Computed values

- Ru2IrO6 (P-3m1): DFT (LDA) ΔEf -1.28 eV per atom
- Sr-Ir-Cd compound Sr2IrCd2 (C2/m): r²SCAN+D3(BJ)-ATM+SOC (remark: doubtful: it includes the strain energy of another functional's geometry) ΔEf -0.28 eV per atom
- AgGaS2 (AGS) (R-3m), sheared by +2.25% between the [11-20] and [1-100] axes: optB88-vdW (remark: doubtful) hole effective mass (harmonic mean over directions) 0.602 m0
- Sn4Se5 (tin selenide) (I4/m): SCAN+rVV10 density of states N(E) averaged over approximately EF ± 0.2 eV 0.470 states/eV per atom
- SrRh6Sn3As (strontium rhodium tin arsenide) (P-6m2), sheared by +4.5% between the [11-20] and [1-100] axes: DFT (r2SCAN) nearest-neighbor distance averaged over all atoms 2.609 Å, shortest bond length from As to its first coordination sphere 2.460 Å, longest As–neighbour distance in the first coordination sphere 2.577 Å
- Fe6AlGaSi4 (P6/mmm): hybrid DFT (HSE06) (remark: doubtful) B0 128 GPa
- Ag2HgSiS3Te (Cm), under biaxial strain of +2% in the (010) plane: PET-OMAD-S (machine-learned potential) strain energy per atom 5.048 meV/atom, average in-plane stress (tensile positive) 1.735 GPa
- CoTiO3 (cobalt metatitanate) (Pnma): DFT-PBEsol net spin moment 0.60 μB per atom
- Ta-Al-Ti compound Ta2Al3Ti2 (R-3m): DFT (LDA) computed energy band gap 0.00 eV
- Cs2CdSnTeSe3 (Cmc2_1): DFT-PBEsol volume per atom 33.8 A^3/atom
- MnCo5Ga2 (I4/mmm), +1% biaxial strain in the (110) plane: DFT-PBEsol volume per atom 11.4 A^3/atom
- InAsO4 (C2221): DFT (r2SCAN) B0 19 GPa